Simulation summary

When the gas-phase dissociative electron attachment e⁻ + Mo(NtBu)H → MoH⁻ + NtBu is calculated with B2GP-PLYP-D3(BJ)//ωB97X-D3(BJ) (remark: not checked against measurements; a ground state's spin is unsure; spin-contaminated), the reaction threshold energy from thermochemistry at 0 K is 3.91 eV.
When cubic rocksalt (B1) AlN with magnesium and hafnium substituting 25% and 25% of the cations, respectively (no applied stress, one SQS realization with cell contents Al24Mg12Hf12N48) is calculated with r²SCAN+rVV10 (remark: not checked against measurements), the a is 4.272 Å.
We ran r²SCAN on an O atom (neighbours In at 2.13 Å (which has 6 O), In at 2.17 Å (5 O), In at 2.18 Å (5 O), In at 2.23 Å (6 O)) in amorphous phase of In-Ga-Zn-O with 5:1:6 cation stoichiometry (quenched, defect-free, sample ID 1) (remark: not checked against measurements; a learned potential made the glass) and found that its O 1s binding energy shift in the initial-state approximation, relative to the O mean in the pristine film is 0.12 eV.
We ran DD-r²SCAN on Fe on Hf's site in monoclinic HfO2 (P21/c) (net spin 4 μB at charge 0 and 5 μB at charge -1) (remark: the spin is unsure; the host also self-traps holes; such values missed their lab check) and found that its vertical optical transition energy for hole ionization at q = 0 is 2.07 eV.
We ran scalar-relativistic LDA on the Te + La system (two neutral atoms in free space) (most stable electronic state found within the spin-unrestricted approach) (remark: unlike r2SCAN's) and found that its N↑ − N↓ at 1.3 Å separation is 1 and its N↑ − N↓ at 1.8 Å separation is 1.
When an O atom (bonded to 1 In and 2 Ga; 2.90 Å from the defect) at interstitial H (charge -1; as H on metal; nearest metals Ga at 1.6 Å, Zn at 2.3 Å, Zn at 2.5 Å, In at 3.1 Å and Ga at 3.1 Å) in amorphous InGaZnO4 quenched at 270 K/ps is calculated with LAK on r²SCAN geometries (remark: such values missed their lab check; a learned potential made the glass; usually not the lowest form at this charge), the oxygen-17 quadrupolar coupling C_Q is 4.34 MHz.
We ran r²SCAN on a N interstitial (N_i) in ordered PbZr0.5Ti0.5O3 (R3m) (remark: the spin is unsure; a lower state may be missing) and found that its unpaired electron count at charge +3 is 0.0, its unpaired electron count at charge 0 is 1, its unpaired electron count at charge -1 is 0.0 and its local magnetic moment on the N atom in charge state 0, within its PAW sphere is 0.43 μ_B.
When the TS for inward diffusion of O at Ir(111) (end states: most stable surface site and most stable subsurface site down to 2.15 Å, moving atom: the most weakly adsorbed of 3 O per cell (5.2 nm⁻²), others remain adsorbed) is calculated with rev-vdW-DF2 (remark: rough, as the saddle is mainly a motion of other atoms), the frequency ν of the softer of the two O vibrations perpendicular to the diffusion path, host held fixed is 506 cm-1 and the O vib. freq. (fixed host, higher of 2 modes ⊥ to path) is 546 cm-1.
We ran harmonic transition-state theory on optB88-vdW//rev-vdW-DF2 on the reaction SiCl2* → SiCl* + Cl* on Rh(211) (remark: the same calculation in rev-vdW-DF2 missed its lab check on barriers) and found that its lg(k_fwd/s⁻¹) at 200 °C is 12.2, its lg(k_fwd/s⁻¹) at 300 °C is 12.2, its lg(k_fwd/s⁻¹) at 400 °C is 12.3, its common logarithm of the rate constant of the back reaction in s⁻¹ per site, at 300 °C and unit coverages is 1.9 and its log₁₀ of the surface reaction probability per collision from the gas phase at 300 °C is 0.0.
When the reaction Ru(C6H6)(chd)* → Ru(cyclo[CCHCHCHCHCH])(chd)* + H* on Ru(0001) precovered with 5.0 O per nm² (1.59 nm² cell, chd: 1,3-cyclohexadiene) is calculated with harmonic transition-state theory on r²SCAN+rVV10//rev-vdW-DF2 (remark: the same calculation in rev-vdW-DF2 missed its lab check on clean surfaces' barriers; any barrier to entering the layer is left out; may be too fast, as any rise to the separated fragments isn't counted), the log10 of the reactive sticking probability at 300 °C, assuming no blocking by the layer is 0.0.
We ran RPBE//rev-vdW-DF2 on a (10-10) slab of niobium disilicide (P6_422) (outer planes as cut: Si2/Nb/Si2/Si at depths of 0.0/0.7/1.3/2.0 Å) (remark: not checked against measurements) and found that its surface energy σ (at mid-range chemical potentials) is 2.08 J/m².
When an O monovacancy next to Li replacing Mg (V_O–Li_Mg) in rocksalt magnesia (lowest-energy configuration for each charge state) is calculated with r²SCAN (remark: the supercell may bias an open shell's anisotropy; not checked against measurements), the P_min (q = 0), lowest principal value of the elastic dipole tensor P_ij (P > 0 for expansion) is 0.1 eV, the intermediate principal elastic dipole component, charge 0 (sign convention: positive = expansive) is 1.3 eV and the maximum eigenvalue of the elastic dipole tensor P_ij for q = 0 (positive = expansive) is 1.3 eV.
We ran HSE06 on r²SCAN geometries on an O vacancy (charge +1; the missing O was bonded to 3 Zn; nearest metals Zn at 1.9 Å, Zn at 1.9 Å, Zn at 2.5 Å, Zn at 3.0 Å and Zn at 3.0 Å) in amorphous In-Ga-Zn oxide (In:Ga:Zn = 1:1:4) (remark: not checked against measurements; a learned potential made the glass; it may ionize in a larger cell; this form is never the stable one in HSE06) and found that its standard deviation σ of the entire In, Ga and H hyperfine pattern in ESR is 26.4 mT, its standard deviation of the full EPR spectrum due to In, Ga and H hyperfine splittings excluding the largest-contributing nucleus is 14.7 mT and its normalized participation ratio of the spin density (~160-atom cell) is 0.066.
We ran LDA on r²SCAN+rVV10 geometries on Li-site Nb at the (11-20) 180° domain boundary in R3c LiNbO3 (Y-wall, charge state +4, defect site (0.25, 0.25, 0.25) in rhombohedral coordinates of the non-polar reference structure, 82 Å² wall area per defect) (remark: not checked against measurements; uncorrected for its images' field, which can attract the wall) and found that its magnitude of the energy change of the defect from one domain to the other is 0.005 eV.
When the gas-phase dissociative ionization e⁻ + BMe2(NMe2) → BMe(NMe2)⁺ + CH3 + 2 e⁻ is calculated with r²SCAN-D4//ωB97X-D3(BJ) (remark: not checked against measurements), the reaction threshold energy from thermochemistry at 0 K is 9.77 eV.
We ran ωB97M-V/SMD//B3LYP-D4 with 12 explicit outer waters on [Ni(C2H4NO2)(H2O)4]⁺ in aqueous solution (octahedral, triplet, ligand bound by 1 O on N and 1 carbonyl O, protonated at amide N; ligand, in any protonation state: acetohydroxamate) and found that its total IAO charge on the outer water molecules is 0.20 e.
When Si nitride Si-N scission by HF (Si(OH)3-NHSiH3 cluster, aqueous phase) (3 additional explicit water molecules, 1 M etchant, associative mechanism) is calculated with DLPNO-CCSD(T)/CBS//B3LYP-D4 plus ωB97M-V/SMD solvation (remark: this method missed its lab check; the change with temperature is unreliable; ωB97M-V's Si-N barriers are far below those from measured etch rates), the log10 of the reaction rate per bond in 1/s from the Eyring equation at 80 °C with 1 M etchant is 3.4.
When Ru dissolved interstitially in a-SiCN:H with 21% H (q = 0, ensemble mean over amorphous models, lowest-energy site in each) is calculated with r²SCAN (remark: not checked against measurements; the glass is a bond-switching model; the guest binds to a flaw of the glass in some cells; the glass settled further in some cells), the solution energy referenced to bulk Ru is -0.10 eV and the solution energy with a gas-phase Ru atom as reference is -6.38 eV.
When an O interstitial next to C replacing N (O_i–C_N) in β-silicon nitride (P6_3/m) (charge -1, on the N site with 3 Si at 1.73 to 1.74 Å, atom: Si with 3 N at 1.72 to 1.74 Å and 1 C at 1.84 Å, 1.8 Å from the defect) is calculated with r²SCAN ΔSCF (remark: such values missed their lab check; the frozen core may make Si's shifts 10 to 20% too large), the change in silicon 2p binding energy from its perfect-crystal value is -1.23 eV, the initial-state contribution to the Si 2p core-level shift relative to the perfect crystal is -1.09 eV and the final-state contribution to the Si 2p core-level shift relative to the perfect crystal is -0.14 eV.
We ran HISS on an O vacancy near the interface of amorphous SiO2 on amorphous InGaZnO4 (2.2 Å into the amorphous InGaZnO4 from interface 1) (remark: one site in one model; a metastable level in HSE06; the same calculation in HSE06 missed its lab check) and found that its E(+1/0) − E_V, with E_V of amorphous InGaZnO4 is 2.34 eV.
When a C atom (in C9H16HfN2; bonded to 3 H and N; one of 3 alike) of the adsorbed product of the step O-Hf(C5H5)(NMe2)2* + H → O-Hf(C5H5)(NMe2)(NMeCH2)* + H2 (earlier: HfCp(NMe2)3 binds at O-H and loses NMe2 as HNMe2) on α-cristobalite SiO2(101) with 4.9 single silanols per nm² (coverage 0.61 per nm²) is calculated with r²SCAN on r²SCAN+rVV10 geometries (remark: the product may have lower forms), the Q_Bader of C (ground state) is 0.35 e, the QTAIM charge of C in the presence of the core hole, including the hole's charge is -0.78 e, the number of electrons gained by the adsorbate on core-hole formation from Bader analysis, which overestimates the charge transfer is 0.09 and the full span of initial-state C 1s XPS shifts within the set of like atoms (highest − lowest) is 0.30 eV.
When the aqueous oxidation of the Si-Si bond of SiHF2-SiH3 (a cluster model of silicon) by H2O2 (3 further explicit waters, etchant at 1 mol/L, multistep oxidation) is calculated with ωB97M-V/SMD//B3LYP-D4 (remark: this method missed its lab check), the reactant complex (RC) electronic energy relative to infinitely separated reactants is -27.6 kJ mol⁻¹, the electronic energy of the first saddle point (Si–O bond making with H transfer) relative to the separated-reactant asymptote is -15.8 kJ mol⁻¹, the electronic energy of the adduct intermediate relative to the separated reactants is -22.4 kJ mol⁻¹, the electronic energy of the second transition state relative to the separated reactants (Si-O forms, Si-Si breaks, O-O breaks and H transfer) is 8.2 kJ/mol and the electronic energy of the post-reactive complex measured from the reactants at infinite separation is -589.5 kJ mol⁻¹.
When a loss peak (mostly the O-H stretch of OH bonded to two Al; the lower in wavenumber of 2 such) in the infrared difference spectrum (after less before, reacting groups only, field normal to the surface, 20 cm-1 line width) of the step O-H* + HfCl4 → O-HfCl3* + HCl on hydroxyl-terminated α-Al2O3(0001) (15.3 μ-OH/nm²) (cell area 1.4 nm²) is calculated with r²SCAN+rVV10 (remark: not checked against measurements; the product may have lower forms), the IR int. loss (normalized per cell, height-matched single line) is 16 km/mol.
We ran harmonic transition-state theory on r²SCAN+rVV10//rev-vdW-DF2 on the reaction Ta(CH3O)2(NH3)* → Ta(CH3O)2* + NH3* on N-terminated ε-TaN(10-11) (remark: the same calculation in rev-vdW-DF2 missed its lab check on barriers; the barrier may be too low, as DFT didn't follow the whole path) and found that its lg(k_fwd/s⁻¹) at 200 °C is 8.7, its lg(k_fwd/s⁻¹) at 300 °C is 9.5, its lg(k_fwd/s⁻¹) at 400 °C is 10.1 and its common logarithm of the rate constant of the back reaction in s⁻¹ per site, at 300 °C and unit coverages is 3.1.
When interstitial C in 3C-SiC (F-43m) (3C polytype, charge +1, spin 1/2, about D2 symmetry, nucleus: Si with 4 C at 1.86 to 1.89 Å, 4.4 Å from the atom with the most spin, mean of 4 alike) is calculated with DD-PBE0 on HSE06 geometries (remark: the isotropic part lacks core polarization), the ²⁹Si a_iso is -14.9 MHz and the ²⁹Si dipolar hyperfine coupling T (A∥ = a_iso + 2T) is -1.62 MHz.
When the gas-phase electron-impact dissociative ionization e + TaOCl → TaCl⁺ + O + 2e is calculated with ωB97M-V//ωB97X-D3(BJ) (remark: not checked against measurements; a ground state's spin is unsure; spin-contaminated; lacks the spin-orbit correction), the reaction threshold energy from thermochemistry at 0 K is 15.28 eV.
We ran r²SCAN+rVV10 on α-PbO2-type TiO2 with 4 Al for Ti and 2 O vacancies in 12 formula units (lowest arrangement found, stress-free) (remark: this method missed its lab check; the α-PbO2-type cell is probably only metastable; these methods wrongly put other TiO2 phases below rutile; the α-PbO2-type cell's phonons weren't tested) and found that its relative energy (rutile = 0) is -18.1 meV per formula unit.
We ran r²SCAN+rVV10 on one Kr atom in amorphous hydrogenated silicon carbonitride (a-SiCN:H) containing 39 at.% hydrogen (Si36N22C28H54 model) (at the migration bottleneck of one glass model, centred 1.69 Å from the nearest atom before gas insertion, tightest contact 2.72 Å from guest Kr to host H) (remark: the glass is a bond-switching model) and found that its hop length is 7.9 Å, its maximum net displacement of a glass atom in the jump over the barrier is 0.1 Å, its energy barrier for that single jump from its higher-energy side at coarser settings is 0.59 eV and its activation energy for that single hop out of the deeper well (coarser computational settings) is 0.60 eV.
When an O atom (neighbours In at 2.10 Å (which has 6 O), In at 2.14 Å (6 O), In at 2.18 Å (6 O); 3.24 Å from the defect) at interstitial H (charge -1; as H on metal; nearest metals In at 1.8 Å, Zn at 1.8 Å, In at 2.8 Å, Zn at 2.8 Å and Zn at 3.0 Å) in amorphous In-Ga-Zn oxide (In:Ga:Zn = 3:1:2) is calculated with r²SCAN (remark: not checked against measurements; a learned potential made the glass; usually not the lowest form at this charge; includes a lasting rearrangement of the glass; without the cell's charged background, about 0.2 eV higher per unit of positive charge; with the core hole its sign may differ), the O 1s binding energy shift in the initial-state approximation, relative to the O mean in the pristine film is -0.59 eV and the O 1s binding energy shift in the initial-state approximation, relative to the same atom without the defect is -0.47 eV.
We ran r²SCAN+rVV10 on tricarbonyl(2,3-dimethylbutadiene)ruthenium adsorbed on hydroxylated m-ZrO2(-111) with 4.5 bridging OH/nm² (1.33 nm² supercell) and found that its shortest H–Zr distance between the molecule and the surface (H in the molecule, Zr in the surface) is 2.51 Å and its net charge of the adsorbed molecule by Bader charge analysis is 0.00 e.
When the gas-phase reaction HfCp2Me2 + H2O → HfCp2Me(OH) + CH4 is calculated with PBE0-D3(BJ) (remark: not checked against measurements; the barrier from the reactants' complex may be much higher), the single-step enthalpy of the transition state relative to separated reactants at 298 K is 33.2 kJ mol⁻¹ and the ΔS‡ (298 K, 1 bar), one step, relative to separated reactants is -168 J/(mol K).
We ran transition-state theory on r²SCAN+rVV10 on the reaction RuCp2 → Ru(C5H5)* + C5H5* (RuCp2 = bis(cyclopentadienyl)ruthenium) on Cu2O(100) with 5.6×10¹⁴ cm⁻² bridging OH (copper native oxide model) (1.43 nm² surface unit cell, gas-phase pressure of 10 Pa) (remark: this method missed its lab check on sticking probabilities; the product can fall back, so it assumes a further step that takes 1 s; with estimated vibrations) and found that its log₁₀ of the net reaction rate per surface site (s⁻¹) at 150 °C, side reactions ignored is -31.4, its log₁₀ of the net reaction rate per surface site (s⁻¹) at 250 °C, side reactions ignored is -27.9, its log₁₀ of the net reaction rate per surface site (s⁻¹) at 350 °C, side reactions ignored is -25.5 and its log₁₀ of the net reaction rate per surface site (s⁻¹) at 450 °C, side reactions ignored is -23.7.